DFT results

pristine iridium (111) substrate, Sn atom (in Cl3Sn; bonded to 3 Cl, and to Ir of the surface) of reacted SnCl4 (split into Cl3Sn (on Ir) and Cl (on Ir)), surface concentration Γ = 0.98 nm⁻²; PBEsol ΔSCF on r2SCAN+rVV10 geometries (remark: not checked against measurements; other products may be lower); core-level Sn 3d5/2 binding-energy shift (relative to Sn bonded to 4 Cl in gaseous SnCl4, after adding the adsorbate-free surface's work function): -3.72 eV
(101) surface of α-cristobalite SiO2 with a single-silanol density of 4.9 nm⁻², Sn atom (in C4H13N2Sn; bonded to H and 2 N, and to O of the surface) of the adsorbed product of the step O-Sn(NMe2)3* → O-SnH(NMe2)2* + MeN=CH2 (earlier: Sn(NMe2)4 binds at O-H and loses NMe2 as HNMe2), surface concentration Γ = 0.61 nm⁻²; r2SCAN ΔSCF on r2SCAN+rVV10 geometries (remark: not checked against measurements; the product may have lower forms); core-level Sn 3d5/2 binding-energy shift (relative to Sn bonded to 4 N in gaseous Sn(NMe2)4): 1.66 eV; initial-state part of the Sn 3d5/2 shift (relative to Sn bonded to 4 N in gaseous Sn(NMe2)4): 1.98 eV; final-state (screening) part of the Sn 3d5/2 shift (relative to Sn bonded to 4 N in gaseous Sn(NMe2)4): -0.32 eV
pristine molybdenum (110) substrate, Sn atom (in C4H12N2Sn; bonded to 2 N, and to 4 Mo of the surface) of reacted Sn(NMe2)4 (split into C4H12N2Sn (on Mo) and 2 × C2H6N (on Mo)), surface concentration Γ = 0.89 nm⁻²; RPBE ΔSCF on r2SCAN+rVV10 geometries (remark: not checked against measurements; other products may be lower); core-level Sn 3d5/2 binding-energy shift (relative to Sn bonded to 4 N in gaseous Sn(NMe2)4, after adding the adsorbate-free surface's work function): -1.73 eV
gaseous bis(bis(trimethylsilyl)amido)tin (Sn(hmds)2), Sn atom (bonded to 2 N), isolated molecular species; HSE06 ΔSCF on r2SCAN+rVV10 geometries; core-level Sn 3d5/2 binding-energy shift (relative to Sn bonded to 4 C in gaseous SnMe4): 0.66 eV
gaseous tin tetrafluoride (SnF4), Sn atom (bonded to 4 F), isolated molecular species; PBEsol ΔSCF on r2SCAN+rVV10 geometries; core-level Sn 3d5/2 binding-energy shift (relative to Sn bonded to 4 C in gaseous SnMe4): 4.70 eV
hydroxylated α-Al2O3(0001) termination with 15.3 μ-OH/nm², Sn atom (bonded to 4 F, and to 2 O of the surface) of intact adsorbed SnF4, surface concentration Γ = 0.73 nm⁻²; PBEsol ΔSCF on r2SCAN+rVV10 geometries (remark: not checked against measurements; at best metastable, as a reacted form is lower; a bond of the surface opens); core-level Sn 3d5/2 binding-energy shift (relative to Sn bonded to 4 F in gaseous SnF4): -4.93 eV
pristine (010) facet of Pnma NiSi (smallest lattice constant b), Sn atom (in Cl2Sn; bonded to 2 Cl, and to Si of the surface) of reacted SnCl4 (split into Cl2Sn (on Ni and Si) and 2 × Cl (on Si)), surface concentration Γ = 0.89 nm⁻²; RPBE ΔSCF on r2SCAN+rVV10 geometries (remark: not checked against measurements; the thin slab distorts; the surface is metastable, as it has a lower form; other products may be lower); core-level Sn 3d5/2 binding-energy shift (relative to Sn bonded to 4 Cl in gaseous SnCl4, after adding the adsorbate-free surface's work function): -4.52 eV
bare (110)-oriented surface of rutile-structured SnO2, surface Sn atom (bonded to 5 O; 1.6 Å below the surface's top heavy atom; one of 6 alike); PBEsol ΔSCF on r2SCAN+rVV10 geometries (remark: its lab check passed, but had no case like this; less sure, as electrons probably drifted into a level that the hole pulls down); core-level Sn 3d5/2 binding-energy shift (relative to the substrate's own line): 0.79 eV
H-terminated Si(100)-(2×1) (one H per dimer atom), Sn atom (in Cl3Sn; bonded to 3 Cl, and to Si of the surface) of reacted SnCl4 (split into Cl3Sn (on Si) and Cl (on Si)), surface concentration Γ = 0.85 nm⁻²; PBEsol ΔSCF on r2SCAN+rVV10 geometries (remark: not checked against measurements; other products may be lower); core-level Sn 3d5/2 binding-energy shift (relative to Sn bonded to 4 Cl in gaseous SnCl4): -3.39 eV
gaseous tetrakis(tert-butoxo)tin (Sn(OtBu)4), Sn atom (bonded to 4 O), isolated molecule; r2SCAN ΔSCF on r2SCAN+rVV10 geometries; core-level Sn 3d5/2 binding-energy shift (relative to Sn bonded to 4 C in gaseous SnMe4): 0.92 eV; initial-state part of the Sn 3d5/2 shift (relative to Sn bonded to 4 C in gaseous SnMe4): 1.01 eV; final-state (screening) part of the Sn 3d5/2 shift (relative to Sn bonded to 4 C in gaseous SnMe4): -0.09 eV
clean NiAl(110) surface, Sn atom (bonded to Ni of the surface) of intact adsorbed SnCl4, surface concentration Γ = 1.08 nm⁻²; RPBE ΔSCF on r2SCAN+rVV10 geometries (remark: not checked against measurements; partly dissociated, with a bond stretched by over 18%; at best metastable, as a reacted form is lower); core-level Sn 3d5/2 binding-energy shift (relative to Sn bonded to 4 Cl in gaseous SnCl4, after adding the adsorbate-free surface's work function): -4.47 eV